Task: estimate the r²SCAN+rVV10 result for LaYbS3 (131) (space group Cmcm).
Answer: surface formation energy 0.9 J m⁻²

Task: estimate the r²SCAN+rVV10 result for Sr2MnSn2O8 (42-1) (space group C2/m).
Answer: surface formation energy 1.2 J m⁻²